{"compound": "LiMgAs", "space_group": "F-43m", "method": "HSE06@PBE", "calculated smallest direct gap [eV]": 2.350}
{"compound": "BaFCl", "space_group": "P4/nmm", "method": "DFT (r2SCAN)", "calculated smallest direct gap [eV]": 5.957}